At the PBE+D4 level, CsCl-type AuLi in Pm3̄m shows a mean atomic volume of 14.4 Å³/atom.